First-principles data

W on Ga's site with added F near the interface of amorphous Al2O3 on amorphous InGaZnO4, 0.5 Å into the amorphous InGaZnO4 from interface 1
functional: r2SCAN
remark: one site in one model; includes a wider rearrangement of the stack; not checked against measurements
binding energy (positive if bound) relative to interstitial F 6.3 Å into the amorphous InGaZnO4 (Fermi level at the VBM of amorphous InGaZnO4): -0.32 eV
binding energy (positive if bound) relative to interstitial F 6.3 Å into the amorphous InGaZnO4 (Fermi level at mid-gap of amorphous InGaZnO4): 0.46 eV
binding energy (positive if bound) relative to interstitial F 6.3 Å into the amorphous InGaZnO4 (Fermi level at the CBM of amorphous InGaZnO4): 0.46 eV